Calculated properties

According to HSE06 hybrid DFT, Ca3As2P in P-62m has a lattice constant a of 7.792 Å, a lattice constant c of 5.852 Å, a density of 3.249 g/cm³, a mean distance to the nearest neighbour of 2.700 Å and a mean distance from Ca to its 6 nearest neighbours of 2.997 Å.
According to r2SCAN meta-GGA, the Ta(Pt) defect in CoPt₃ in Pm3̄m, no. 221 (sublattice concentration 1/24) has a lattice constant a of 3.876 Å, a mean distance from the doped site to its 12 nearest neighbours of 2.727 Å and a change in volume per atom of 0.438 %.